| compound | space group | case | method | remark | result | expt. |
|---|---|---|---|---|---|---|
| orthorhombic AsPRu | P2<sub>1</sub>2<sub>1</sub>2<sub>1</sub>, no. 19 | - | DFT-r2SCAN | - | mass per unit volume 7.30 g cm⁻³; signed distance to the hull of all other phases (positive above) 17 meV atom⁻¹; cohesive energy E<sub>c</sub> 4.74 eV atom⁻¹ | AsPRu (loellingite, Pnnm): density 7.41 g/cm³ (298 K) |
| monoclinic Ag<sub>3</sub>LiO<sub>4</sub> | P2/m, no. 10 | - | DFT-r2SCAN | - | Young modulus 38 GPa | - |
| tetragonal Ge<sub>5</sub>Sb<sub>5</sub>Ti<sub>4</sub>W | P4/nmm, no. 129 | - | DFT-r2SCAN | - | net spin moment 0.0 μB/atom | - |
| orthorhombic F<sub>16</sub>O<sub>16</sub>P<sub>7</sub>RuTl<sub>8</sub> | Amm2, no. 38 | - | r2SCAN+rVV10 | the magnetic order is undecided | net spin moment 0.0 μB/atom | - |
| Sc2Te3 | P2/m | - | r2SCAN+rVV10 | - | mass per unit volume 5.27 g cm⁻³; signed distance to the hull of all other phases (positive above) 36 meV atom⁻¹; cohesive energy E<sub>c</sub> 4.59 eV atom⁻¹; N(E<sub>F</sub>) 0.02 per eV per atom | Sc2Te3 (hexagonal): density 5.29 g/cm³ (298 K); Sc2Te3 (phase not stated): cohesive energy 4.38 eV per atom (heats of formation) |
| rhombohedral BaP<sub>2</sub>Ti | R-3m, no. 166 | - | DFT-r2SCAN | - | mass per unit volume 4.50 g cm⁻³; signed distance to the hull of all other phases (positive above) 186 meV atom⁻¹; cohesive energy E<sub>c</sub> 4.47 eV atom⁻¹; N(E<sub>F</sub>) 0.21 per eV per atom | - |
| orthorhombic AlFeHf | Imma, no. 74 | - | DFT-r2SCAN | - | B<sub>0</sub> 136 GPa | - |
| triclinic B<sub>8</sub>Ga<sub>23</sub>N<sub>32</sub>Sb | P1, no. 1 | - | DFT-HSE06 | - | theoretical E<sub>gap</sub> 3.0 eV | - |
| tetragonal BiLaSe<sub>4</sub> (111) surface | P4/nmm, no. 129 | - | r2SCAN+D4 | - | surface energy γ 0.4 J/m^2 | - |
| tetragonal Al<sub>2</sub>Ru<sub>3</sub> | I4/mmm, no. 139 | - | DFT-r2SCAN | - | ΔE<sub>f</sub> -0.5 eV atom⁻¹ | - |
| PtSnTe | P213 | interstitial H | DFT-r2SCAN | - | ΔV<sub>rel</sub>(H_i) 6.8 Å3; change in the cell's net magnetic moment due to a single hydrogen interstitial 0.00 Bohr magnetons | - |
| Ruddlesden-Popper Sr2TiO4 | I4/mmm | (001) surface, slab: large | the study of adsorption in HSE06+D4 (starting from r2SCAN's structures) | - | CO adsorption energy (HSE06+D4) -0.97 eV | - |
| tetragonal F<sub>5</sub>V | I4, no. 79 | - | r2SCAN+rVV10 | - | electron self-trapping energy 0.71 eV; self-trapped electron level depth 1.44 eV; electron self-trapping energy at a metal or metalloid site 0.71 eV | - |
| BN | P63/mmc | - | r2SCAN+rVV10 | - | mass per unit volume 2.17 g cm⁻³; signed distance to the hull of all other phases (positive above) 14 meV atom⁻¹; cohesive energy E<sub>c</sub> 6.94 eV atom⁻¹ | density 2.27 g/cm³ (h-BN), cohesive energy 6.6 eV per atom (hexagonal) |
| monoclinic NbOsTa<sub>2</sub>W<sub>5</sub> (601) surface | C2/m, no. 12 | - | DFT-r2SCAN | - | surface energy γ 3.4 J/m^2 | - |
| YBiMgSiO6 | Pc | - | DFT-HSE06 | - | theoretical E<sub>gap</sub> 4.2 eV | - |